{"formula": "monoclinic C₁₂H₁₂Br₂CuN₂", "sg": "C2/c, no. 15", "xc": "r2SCAN+rVV10", "E_f [eV/atom]": -0.1}
{"formula": "Zr4Ir3", "sg": "R-3m", "xc": "DFT-r2SCAN", "mean Bader charge on zirconium atoms [e]": 1.61, "mean Bader charge on iridium atoms [e]": -2.15}
{"formula": "triclinic C₂₀H₁₆Cl₂N₄O₈Pt", "sg": "P1̄, no. 2", "xc": "r2SCAN+rVV10", "CBM effective mass [m₀]": 9.30}
{"formula": "orthorhombic Na₃RhH₄", "sg": "Cmcm, no. 63", "xc": "DFT-r2SCAN", "shortest Rh–H distance [angstrom]": 1.67, "shortest Na–H distance [angstrom]": 2.24}
{"formula": "monoclinic Ag₂CuPt₂O₆", "sg": "C2/m, no. 12", "xc": "r2SCAN+U", "mean Bader charge on silver atoms [e]": 0.60, "mean Bader charge on copper atoms [e]": 1.24, "mean Bader charge on platinum atoms [e]": 1.59, "mean Bader charge on oxygen atoms [e]": -0.94}
{"formula": "monoclinic CrFe₅Ni₆", "sg": "C2/m, no. 12", "xc": "DFT-r2SCAN", "⟨V_Bader⟩(Cr) [Å^3]": 10.1, "⟨V_Bader⟩(Fe) [Å^3]": 10.8, "⟨V_Bader⟩(Ni) [Å^3]": 11.9}
{"formula": "monoclinic C₄H₉CdCl₃N₂O", "sg": "P2₁/c, no. 14", "xc": "r2SCAN+rVV10", "shortest H–O distance [angstrom]": 0.98, "shortest N–H distance [angstrom]": 1.03, "shortest H–C distance [angstrom]": 1.08, "shortest N–C distance [angstrom]": 1.34, "shortest H–Cl distance [angstrom]": 2.12, "shortest Cd–O distance [angstrom]": 2.38}
{"formula": "hexagonal Sc₃NiIn", "sg": "P6₃/mmc, no. 194", "xc": "DFT-r2SCAN", "plasma frequency [eV]": 2.27, "root-mean-square Fermi velocity [×10⁵ m/s]": 3.06, "ρλ [×10⁻¹⁶ Ω m²]": 30.7, "ωp,min [eV]": 1.90, "largest intraband plasma frequency [eV]": 2.87, "ρ0λ along the best axis [×10⁻¹⁶ Ω m²]": 20.1}
{"formula": "monoclinic C₁₄H₁₂N₂O₂", "sg": "Pc, no. 7", "xc": "r2SCAN+rVV10", "density of states effective mass for electrons [m₀]": 8.2, "conduction-band effective DOS at 300 K [cm⁻³]": 5.8e+20, "spacing of the two lowest CBs [eV]": 0.00, "hole effective mass [m₀]": 7.3, "hole density-of-states effective mass [m₀]": 6.7, "effective density of states at the valence band edge at 300 K [cm⁻³]": 4.4e+20}
{"formula": "orthorhombic BaCrN₃", "sg": "Cmcm, no. 63", "xc": "DFT-HSE06", "calculated VBM–CBM gap [eV]": 0.0}
{"formula": "hexagonal LaRh₃Pt₂", "sg": "P6/mmm, no. 191", "xc": "DFT-HSE06", "calculated VBM–CBM gap [eV]": 0.0}
{"formula": "triclinic C₁₆H₁₄Br₂S₂", "sg": "P1, no. 1", "xc": "r2SCAN+rVV10", "Br 4p-band center vs. VBM (occupied states) [eV]": -2.75}